{"formula": "AlCoO3", "sg": "R3c", "case": "temperature: 800", "xc": "PET-MAD corrected by r2SCAN+U, by classical dynamics", "linear thermal expansivity α averaged over 300–800 K in molecular dynamics with a DFT-corrected ML force field [ppm/K]": 8.5}